{"compound": "orthorhombic CrTe2", "space_group": "Pnnm", "system": "(001)-plane biaxial strain: -1%", "method": "PBEsol", "remark": "not the ground state", "volume [A^3/atom]": 22.9}